{"compound": "polar orthorhombic (Pca21) HfO2 with Sn on 6.25% of the cation sites and uncompensated vacancies on 3.12% of the O sites", "system": "stress-free, one quasi-random Hf30Sn2O62 cell", "method": "r2SCAN+rVV10", "⟨Z*⟩ of Sn [e]": 3.39, "⟨Z*⟩ of Hf [e]": 5.22, "⟨Z*⟩ of O [e]": -2.64}
{"compound": "tetragonal polymorph of ZrO2 (P42/nmc) with tin replacing 12.5% of the host cations", "system": "0 GPa, Zr28Sn4O64 quasirandom supercell, single configuration", "method": "r2SCAN+rVV10", "⟨Z*⟩ of Sn [e]": 4.42, "⟨Z*⟩ of Zr [e]": 5.40, "⟨Z*⟩ of O [e]": -2.64}
{"compound": "P42/nmc ZrO2 containing 6.25 cation% Sn and non-compensating O vacancies on 1.56% of the O sublattice", "system": "0 GPa, Zr30Sn2O63 quasirandom supercell, single configuration", "method": "r2SCAN+rVV10", "⟨Z*⟩ of Sn [e]": 3.83, "⟨Z*⟩ of Zr [e]": 5.44, "⟨Z*⟩ of O [e]": -2.71}
{"compound": "Sn-doped monoclinic HfO2 (P21/c) with 3.12% of cation sites doped and uncompensated O vacancies on 1.56% of O sites", "system": "0 GPa, Hf31SnO63 quasirandom supercell, single configuration", "method": "r2SCAN+rVV10", "⟨Z*⟩ of Sn [e]": 3.42, "⟨Z*⟩ of Hf [e]": 5.16, "⟨Z*⟩ of O [e]": -2.59}
{"compound": "monoclinic HfO2, space group P21/c, with Sn substituted on 25% of the cation sublattice", "system": "0 GPa, Hf24Sn8O64 quasirandom supercell, single configuration", "method": "r2SCAN+rVV10", "⟨Z*⟩ of Sn [e]": 4.46, "⟨Z*⟩ of Hf [e]": 5.12, "⟨Z*⟩ of O [e]": -2.48}